Compound, Symmetry, Theory, Average volume per atom [Å³ per atom]
KAg8Mn4Cl24, C2/m, r2SCAN+U+rVV10, 24.7
orthorhombic K2AgCuO4, Amm2, r²SCAN, 18.1